DFT results

MgAl2O4 (amorphous), reaction Al-O + H2O → Al-OH + H-O of one molecule with one Al-O bond, arithmetic mean across 3 typical bonds by rev-vdW-DF2 on r2SCAN+rVV10 geometries (remark: the same calculation in r2SCAN+rVV10 missed its lab check on reaction energies; a learned potential made the glass; the search is unsure in glasses with a metal; many such bonds gave no path; at some sites the attacked bond doesn't fully break; at some sites it includes a lasting rearrangement of the glass) → reaction energy relative to the gas-phase molecule and the pristine glass (negative = exothermic) 0.50 eV
splitting of Ir(CH2CHCH2)(CH2CCH2)* into co-products Ir(CH2CHCH2)* and CH2CCH2* on the (111) face of iridium by RPBE//rev-vdW-DF2 (remark: this method puts whole depositions too far uphill) → surface reaction energy ΔE, each adsorbate in its own cell -0.15 eV
the reaction Ta(NH3)Cl5* → Ta(HCl)(NH2)Cl4* on N-terminated ε-TaN(10-11) by optB88-vdW//rev-vdW-DF2 (remark: this method puts whole depositions too far uphill) → surface reaction energy ΔE, each adsorbate in its own cell 2.99 eV
bare Mo(110), reaction SiMe3(NHSiMe3) → hmds* + H* (by N-H scission; SiMe3(NHSiMe3) = hexamethyldisilazane), 1.12 nm² cell by RPBE//r2SCAN+rVV10 (remark: not checked against measurements) → reaction energy from the separated reactants to the adsorbed products 0.99 eV
reaction W((CH3)3CN)(N(CH3)2)* → W((CH3)3CN)* + N(CH3)2* on Si-terminated tetragonal WSi2(112) by optB88-vdW//rev-vdW-DF2 (remark: this method puts whole depositions too far uphill) → surface reaction energy ΔE, each adsorbate in its own cell 0.00 eV
Cu2O(100) with 5.6 bridging OH/nm² (model of native copper oxide), reaction O-H* + hexyne → O-(hexyne·H)* (hexyne = 3-hexyne), simulation cell cross-section 1.43 nm² by optB88-vdW//r2SCAN+rVV10 (remark: not checked against measurements) → reaction energy from the separated reactants to the adsorbed products -1.40 eV
MoNI3* dissociation to MoI3* and N* on β-Mo2N(001) (Mo/N termination) by r2SCAN+rVV10//rev-vdW-DF2 (remark: this method puts whole depositions too far uphill; the program warned about an electronic state) → surface reaction energy ΔE, each adsorbate in its own cell 0.62 eV
non-crystalline HfO2 with 6.7 surface OH groups per square nanometer, reaction [C2H5O]* + Ru(tmm)(CO)3 → [C2H5O]Ru(tmm)(CO)2* + CO (Ru(tmm)(CO)3 = tricarbonyl(trimethylenemethane)ruthenium) at a full inhibitor layer of ethanol (bound by EtOH + OH* → C2H5O* + H2O; 5.9 per nm²), less one molecule per cell,, simulation cell cross-section 1.19 nm² by rev-vdW-DF2//r2SCAN+rVV10 (remark: not checked against measurements; one patch of a glass that a learned potential made) → reaction energy from the separated reactants to the adsorbed products 1.82 eV, overall energy change of reaction from isolated reactants to isolated products 2.23 eV
Si0.5Ge0.5(100)-2×1 with one H saturating the dangling bond of each dimer atom, etch step (*Ge)2(*SiH)GeH + F(g) → (*Ge)2(*SiH)Ge• + HF(g) (F• taking H), supercell cross-section 1.22 nm² by HSE06-D3(BJ)//r2SCAN+rVV10 with a ωB97M-V cluster correction (remark: not checked against measurements; one random arrangement of the alloy) → relative energy of the separated products (separated reactants = 0) -2.78 eV, E(adsorbed products) − E(separated reactants) -2.95 eV, energy required to desorb the volatile reaction product 0.17 eV
fragmentation of adsorbed SiH3Cl into adsorbed SiH3 and one chlorine adatom on the Si-terminated (112) face of tetragonal MoSi2 with silicon predeposited at an areal density of 16.9 atoms/nm², cell cross-section 1.24 nm^2 by optB88-vdW//rev-vdW-DF2 (remark: not checked against measurements; the surface itself rearranges; the layer rearranges into a lower form than its reference; the layer has a lower arrangement that the search missed) → surface reaction energy ΔE, each adsorbate in its own cell -1.35 eV
elementary step *Al(CH3CH(CH2)CH3)(Me-amd) → *Al(CH3CH(CH2)CH3) + *Me-amd on the Al/Ir termination of IrAl(110), Me-amd: N,N'-dimethylacetamidinate by RPBE//rev-vdW-DF2 (remark: this method puts whole depositions too far uphill) → surface reaction energy ΔE, each adsorbate in its own cell -0.13 eV
reaction of adsorbed Ta(CH3CH(CH2)CH3)Br4 with adsorbed H to give adsorbed TaBr4 and CH3CH(CH3)CH3 on Al-terminated Al3Ta(110) by RPBE//rev-vdW-DF2 (remark: this method puts whole depositions too far uphill) → surface reaction energy ΔE, each adsorbate in its own cell -1.89 eV
reaction CN* → C* + N* on Si-terminated NiSi2(111) by rev-vdW-DF2 (remark: not checked against measurements) → surface reaction energy ΔE, each adsorbate in its own cell 1.98 eV
the reaction SiCH3* → CH3* + Si* on Si-terminated NbSi2(10-12) by rev-vdW-DF2 (remark: not checked against measurements) → surface reaction energy ΔE, each adsorbate in its own cell 0.23 eV
non-crystalline Al2O3 with 7.2 surface OH groups per square nanometer, reaction O-H* + MoF6 → O-MoF5* + HF at a full inhibitor layer of acetic acid (bound by AcOH + OH* → C2H3O2* + H2O; 5.4 per nm²), simulation cell cross-section 1.11 nm² by rev-vdW-DF2//r2SCAN+rVV10 (remark: not checked against measurements; one patch of a glass that a learned potential made; the reference layer relaxed to a lower form; the slab has a lower form) → overall energy change of reaction from isolated reactants to isolated products 2.37 eV
H-transfer step from adsorbed CH2NH2 to the Ru(10-15) surface, CH2NH2* → CHNH2* + H* by optB88-vdW//rev-vdW-DF2 (remark: not checked against measurements) → surface reaction energy ΔE, each adsorbate in its own cell 0.06 eV